DFT results

According to MACE-MPA-0 (machine-learned potential), NbTa2C3 (space group Cmcm) has a formation energy of -0.6 eV/atom.